Simulation summary

Within SG4, Sr$_{3}$ZnIn$_{2}$ in P4/mmm, tetragonal is found to have a calculated E$_{gap}$ of 0.00 eV.
Within PET-OMAD-S (machine-learned potential), ScInAl2N4 in I-4 is found to have an elastic stiffness constant C$_{44}$ of 95.48 GPa, a Poisson's ratio from the Hill-averaged bulk and shear moduli of 0.325, a polycrystalline longitudinal sound velocity of 7.479 km/s, a S-wave velocity of the polycrystalline material of 3.807 km/s and a θ$_{D}$ from the mean sound velocity of 547.8 K.
Within DFT (PBEsol), BaZnCd in C2/m, monoclinic is found to have an intrinsic resistivity at 300 K of 57.7 micro-ohm cm.
Sr$_{2}$IBr$_{3}$ in P-4m2, tetragonal was studied in DFT (PBEsol), where its directional harmonic mean hole mass ⟨1/m$_{h}$*⟩⁻¹ equals 0.747 m_e, its G$_{Hill}$ equals 7.16 GPa, its VRH-averaged elastic modulus E equals 19.88 GPa, its elastic stiffness constant C$_{11}$ equals 41.34 GPa and its elastic stiffness constant C$_{12}$ equals 32.59 GPa.
Within MACE-MPA-0+D3(BJ) (machine-learned potential), In$_{2}$Ga$_{2}$AlAs$_{3}$P$_{2}$ in Cm, monoclinic is found to have a bulk modulus K of 75 GPa.
Ta$_{2}$MoSe$_{4}$Te$_{2}$ in P3m1, trigonal (-3.6% uniaxial strain along [11-20], other dimensions held) was studied in r2SCAN+rVV10, where its calculated E$_{gap}$ equals 0.00 eV.
RhCuGa$_{2}$ in I-4m2, tetragonal was studied in DFT (PBEsol), where its density of states within about 0.2 eV of the Fermi energy equals 0.243 states/eV per atom, its ⟨v$_{F}$⟩ equals 7.861 10⁵ m/s, its G$_{Hill}$ equals 55.73 GPa, its VRH-averaged elastic modulus E equals 150.5 GPa, its elastic stiffness constant C$_{11}$ equals 227.1 GPa and its elastic stiffness constant C$_{12}$ equals 193.2 GPa.
Mg2Al2Se5 in P-3m1 was studied in PBEsol+D3(BJ), where its volume per atom equals 22.0 Å³/atom.
D022 VNi3 in I4/mmm (+1.6% uniaxial strain along [001]) was studied in DFT (PBEsol), where its density of states within about 0.2 eV of the Fermi energy equals 0.684 states/eV per atom, its ⟨v$_{F}$⟩ equals 2.716 10⁵ m/s, its strain energy equals 2.003 meV/atom and its uniaxial tensile stress (negative in compression) equals 3.576 GPa.
KRhS$_{2}$ in R-3m, rhombohedral was studied in TASK, where its directional harmonic mean hole mass ⟨1/m$_{h}$*⟩⁻¹ equals 1.609 m_e.
BaAu2P4 in Fddd (+2% biaxial strain in the (010) plane) was studied in hybrid DFT (HSE06), where its calculated direct band gap equals 1.104 eV, its strain energy equals 2.760 meV/atom and its mean in-plane stress σ$_{∥}$ (positive = tensile) equals 0.933 GPa.
Within SevenNet-l3i5 (machine-learned potential), Zr$_{6}$AuGa in Pm-3, cubic is found to have a volume per atom of 21.2 Å³/atom.
TaNbO$_{2}$Br$_{4}$I$_{2}$ in Cm, monoclinic (+1.6% uniaxial strain along [001]) was studied in SevenNet-0+D3(BJ) (machine-learned potential), where its lowest ω$_{opt}$(Γ) (< 0 if imaginary) equals -108.2 1/cm.
TaMo$_{2}$ in Fd-3m, cubic was studied in HISS, where its Poisson's ratio from the Hill-averaged bulk and shear moduli equals 0.376, its polycrystalline longitudinal sound velocity equals 5.445 km/s, its S-wave velocity of the polycrystalline material equals 2.425 km/s and its θ$_{D}$ from the mean sound velocity equals 318.9 K.
YSbO$_{4}$ in Cmmm, orthorhombic was studied in DFT (PBEsol), where its calculated direct band gap equals 1.276 eV.
Within DFT (r2SCAN), FeS (iron(II) sulfide) in P6$_{3}$/mmc, hexagonal is found to have a lowest ω$_{opt}$(Γ) (< 0 if imaginary) of 36.47 1/cm.